DFT results

DFT-r2SCAN predicts that RaBaSi [Pnma] has a ΔH_f of -0.38 eV atom⁻¹.